First-principles data

compound & symmetry & theory & cell volume per atom [Å³/atom] \\
\hline
ordered Sr0.5Ca0.5F & R-3m & r2SCAN & 23.0 \\
BeS4Zn3 & P-43m & HSE06 & 18.4 \\
Al3Hf3Ir2Rh & P-62m & r2SCAN+rVV10 & 16.8 \\
Ga2IrSc & P21/m & r2SCAN+SOC & 16.7 \\